Ni$_{3}$Ru$_{3}$Mo$_{2}$NbW$_{3}$ [P$\bar{1}$] by PET-OMat-S (machine-learned potential) -> atomic volume 14.2 A^3/atom
CuIrMo$_{3}$Ti$_{3}$ [R3] by N12 -> atomic volume 14.9 A^3/atom
Ba2In2O5 [Ima2] by DFT-PBEsol -> softest optical mode frequency at q = 0 (negative if unstable) 78.24 cm⁻¹
NbTaGa$_{2}$Ba$_{2}$O$_{10}$ [P$\bar{1}$], biaxially strained by -1.2% in the (001) plane by DFT-PBEsol (remark: without LO-TO splitting) -> maximum zone-center phonon frequency (no LO-TO splitting) 876 cm⁻¹
GeSi7 [Cm], -0.8% biaxial strain in the (001) plane by GW (G0W0@r2SCAN) -> calculated minimum direct band gap 1.551 eV
ZrZnCu$_{2}$Se$_{4}$ [I$\bar{4}$2m], under +3% shear between [001] and [100] by DFT-HSE06 -> calculated electronic band gap 1.79 eV
YMoGe [P4/nmm] by DFT-HSE06 (remark: doubtful) -> softest optical mode frequency at q = 0 (negative if unstable) 107.8 cm⁻¹
Heusler SnFe$_{2}$Ti [Fm$\bar{3}$m], under +5.4% shear between [001] and [110] by MACE-MPA-0 (machine-learned potential) -> softest optical mode frequency at q = 0 (negative if unstable) 216.0 cm⁻¹
Fe$_{2}$RuOsP$_{8}$ [C2/m] by DFT-PBEsol -> electron effective mass 1.16 m0
layered lithium niobite, -1% [11$\bar{2}$0] uniaxial strain by r2SCAN+D3(BJ)-ATM -> softest optical mode frequency at q = 0 (negative if unstable) 73.85 cm⁻¹, average ε$_{∞}$ 8.223, mean long-wavelength refractive index 2.868
ordered Sn$_{0.375}$Si$_{0.625}$ [R3m], pressure: 2 GPa by DFT-PBEsol -> softest optical mode frequency at q = 0 (negative if unstable) 44.85 cm⁻¹
SbInS$_{3}$ [P2$_{1}$/m] by DFT-PBEsol -> formation energy -0.44 eV per atom
L12 Ni$_{3}$Ge, biaxially strained by -4.5% in the (111) plane by DFT (LDA) (remark: doubtful: the average over energy may be far from the value at the Fermi level itself, and can even change the other way) -> density of electronic states g(E) within roughly 0.2 eV on either side of the Fermi level 0.498 states/eV per atom
cadmium orthosilicate (Cd$_{2}$SiO$_{4}$) [I$\bar{4}$2m] by DFT-PBEsol -> formation energy -1.85 eV per atom
Au2BrI [P42cm] by rVV10 -> atomic volume 30.5 A^3/atom
Au2AgZn [P4/mmm] by DFT-r2SCAN -> softest optical mode frequency at q = 0 (negative if unstable) 59.33 cm⁻¹
ordered Ge$_{0.5}$Si$_{0.5}$O$_{2}$ [Cc] by r2SCAN+D3(BJ) -> softest optical mode frequency at q = 0 (negative if unstable) 40.62 cm⁻¹, average ε$_{∞}$ 2.389, mean long-wavelength refractive index 1.546
Y3AgGa2 [P4/mmm] by DFT-r2SCAN -> softest optical mode frequency at q = 0 (negative if unstable) 71.63 cm⁻¹
InSrNaF$_{6}$ [P312], pressure: 5 GPa by HSEsol -> calculated electronic band gap 7.86 eV
L12 Ir$_{3}$Ti [Pm$\bar{3}$m], pressure: 10 GPa by PBEsol+DMFT -> largest long-lived d-shell local moment in the paramagnetic state 0.032 μ_B, maximum short-time (τ = 0) d-shell moment 1.568 μ_B, ratio of the quasiparticle effective mass to the band mass 1.014
CrPb$_{2}$SbO$_{6}$ [C2/m] by PBEsol+SOC -> highest spin magnetic moment among all atomic sites 2.711 μ_B, magnitude of the largest atomic orbital magnetic moment 0.054 μ_B
AlZn$_{3}$Ni$_{4}$ [I4/mmm], pressure: 2.5 GPa by DFT-r2SCAN -> ΔV/V$_{0}$ -1.410 %
AuPtTi$_{2}$ [Cmmm] by DFT-r2SCAN -> λ$_{ep}$ 0.576, conduction-electron mean free path at 300 K 3.545 nm
LiGaSSe [I212121] by DFT-r2SCAN -> electron effective mass 0.32 m0